Simulation summary

Q: What does scalar-relativistic CCSD(T) give for an isolated pair of neutral Ca and Lu atoms (lowest electronic state found, relative to the separate atoms) (remark: not checked against measurements)?
A: The V(r = 1.6 Å) is 15.32 eV, the V(r = 1.8 Å) is 8.137 eV, the V(r = 2 Å) is 4.516 eV, the V(r = 2.6 Å) is 0.845 eV and the V(r = 2.8 Å) is 0.444 eV.

Q: What does hybrid DFT (HSE06) give for Ge-doped wurtzite Al0.75Sc0.25N with Ge on 12.5% of cation sites and charge-compensating vacancies on 4.17% of cation sites (fully relaxed, single Al28Sc12Ge6N48 SQS, single domain) (remark: not checked against measurements)?
A: The C11 is 307 GPa, the C12 is 134 GPa, the C13 is 108 GPa, the C33 is 239 GPa and the C44 is 97 GPa.

Task: estimate the DFT (PBEsol) result for yttrium-doped wurtzite Al0.75Sc0.25N (16.7% of cation sites) ((0001) film, +3% biaxial strain, one Al28Sc12Y8N48 SQS, single-domain) (remark: not checked against measurements).
Answer: C11 237 GPa, C12 130 GPa, C13 124 GPa, C33 125 GPa and C44 108 GPa

Task: estimate the HISS result for N on O's site in amorphous InGaZnO4 (at an O site originally bonded to Ga at 1.83 Å, Ga at 1.85 Å, Zn at 1.96 Å) (remark: a learned potential made the glass; not checked against measurements, and a related check on crystals missed; one site in one model).
Answer: O vacancy filling energy relative to ½N2 (q = 0 empty, q = -1 filled, EF at the CBM, negative if exothermic) -0.52 eV and O vacancy filling energy relative to ½N2 (q = +2 empty, q = -1 filled, EF at the CBM, negative if exothermic) -1.12 eV

Task: estimate the rev-vdW-DF2 result for an ordered monolayer of the sulfonic acid C10H5F17O3S (R-SO3H → RSO3* + H*, R = 1H,1H,2H,2H-perfluorodecyl, H* on a surface anion) on bare (-111)-oriented monoclinic HfO2 surface (molecular coverage 3.44 nm⁻², 3 per periodic cell).
Answer: gauche defect count of the molecular tails 0 per cell, avg. no. of bonds to substrate 2 per molecule and average length of the bonds between the molecule's oxygen and surface hafnium 2.25 angstrom

Task: estimate the RPBE on r²SCAN geometries result for Al diffusion via vacancies in ZrN (Fm-3m) (Zr-site species + V_Zr pair, chemical-potential range cut off by elemental precipitation or spontaneous vacancies, stability against other compounds not imposed) (remark: the same calculation in r2SCAN missed its lab check; diffusion in real samples may be far faster).
Answer: Q with thermal equilibrium vacancies (Zr-rich limit) 5.39 eV and Q with thermal equilibrium vacancies (N-rich limit) 3.42 eV

Task: estimate the ωB97M-V//ωB97X-D3(BJ) result for TiH → Ti + H (gas phase) (remark: not checked against measurements; a ground state's spin is unsure).
Answer: 0 K bond dissociation energy 2.27 eV

Q: What does PBE0-D3(BJ)//ωB97X-D3(BJ) give for dissociative electron capture by gaseous Ta(O)H2 to give Ta(O)H + H⁻ (remark: not checked against measurements; a ground state's spin is unsure)?
A: The minimum energy thermochemically required for the reaction at 0 K is 2.56 eV.

Task: estimate the r²SCAN+rVV10 result for a surface O atom (bonded to 4 Zr; 2.6 Å below the surface's top heavy atom; one of 6 alike) of ZrO2(-111) (monoclinic, hydroxylated, bridging OH at 4.5 nm⁻²).
Answer: shortest O–Zr bond length 2.14 angstrom and longest O–Zr bond length 2.25 angstrom

Task: estimate the rev-vdW-DF2 result for the band of the torsion of OH bonded to Si (one mode per cell) at the reacting site before the step O-H* + SiMe3(NMe2) → O-SiMe2(NMe2)* + CH4 on amorphous SiO2 with 4.1 OH per nm² (1.5 nm² cell) (remark: not checked against measurements; one small patch, and a learned potential made the glass; less sure, as it couples to atoms that were held).
Answer: surface-normal component of the infrared intensity per cell 18 km/mol

Q: What does DFT (r2SCAN) give for the H_{i}–V_{B} center in BN (F-43m) (charge 0, C3v symmetry, atom: the defect's H, with 1 N as neighbours)?
A: The H···A distance (A = nearest acceptor faced by N–H, here N) is 2.01 angstrom, the nitrogen–nitrogen distance from the donor to the closest acceptor that its N–H bond points towards is 2.76 angstrom and the N–H···N bond angle for the closest acceptor that N–H points towards is 128 deg.

Task: estimate the collision-limit rate theory on r²SCAN-D4//ωB97X-D3(BJ) result for the protonolysis channel of the gas-phase AlCl3 + HN(CH3)2 reaction leading to Al(N(CH3)2)Cl2 + HCl (remark: the same calculation in ωB97M-V missed its lab check on rates; no saddle was found, and the real rate may be far lower; the pair may be trapped as a complex).
Answer: log10 rate constant (upper bound, cm3 molecule-1 s-1, 100 °C, high-P limit) -17.7, log10 rate constant (upper bound, cm3 molecule-1 s-1, 200 °C, high-P limit) -16.2, log10 rate constant (upper bound, cm3 molecule-1 s-1, 300 °C, high-P limit) -15.1 and log10 rate constant (upper bound, cm3 molecule-1 s-1, 400 °C, high-P limit) -14.3